Within r2SCAN+D3(BJ), Hf3S3SeTe2 (space group P31m) (+2.25% shear strain between [11-20] and [0001]) is found to have a lowest zone-center optical phonon frequency (negative if imaginary) of 62.18 cm^-1.

ZrTiSi (space group P4/nmm, no. 129) was studied in r2SCAN+D3(BJ), where its mean atomic volume equals 17.3 Å³ per atom.